Calculated properties

At the LDA on r2SCAN+rVV10 geometries level, a ferroelectric Pca2_1 Hf0.5Zr0.5O2(111) film sandwiched between Ru(0001) electrodes under short-circuit conditions (6 cation planes thick, ordered alloy, hcp Ru strained to fit the film, abrupt single-domain model, polarization counted from cubic fluorite, with 1/2 O removed for each outermost cation at its top interface) (remark: not checked against measurements) shows a difference between the polarities in the two interfaces' mean electron barrier (polarized up minus down) of -0.12 eV and an energy difference between the polarities (polarized up minus down) of -0.13 J/m².